Simulation summary

Compound & System & Theory & Remark & Result \\
\hline
clean (001) surface of C54-TiSi$_{2}$ & HfCl4 adsorbed on a full inhibitor layer of ethanol (bound by EtOH → C2H5O* + H*; 5.1 per nm²), less one molecule per cell,, surface cell area 1.57 nm² & r2SCAN+rVV10 & the slab has a lower form & closest approach of the molecule's Cl to any surface Ti atom 3.70 Å; precursor Hf height relative to the top of the undisturbed layer (highest heavy atom) 1.5 Å; net Bader charge of the adsorbed molecule -0.02 e \\
bare TiN(100) & TiCl4 adsorbed on a full inhibitor layer of bis(dimethylamino)dimethylsilane (bound by SiMe2(NMe2)2 → SiC4H12N* + C2H6N*; 1.1 per nm²), less one molecule per cell,, 1.78 nm² cell & r2SCAN+rVV10 & its electronic state is in doubt & closest approach of the molecule's Cl to any surface Ti atom 2.51 Å; closest approach of the molecule's Ti to any surface N atom 1.95 Å; precursor Ti height relative to the top of the undisturbed layer (highest heavy atom) -0.9 Å; net Bader charge of the adsorbed molecule -1.04 e \\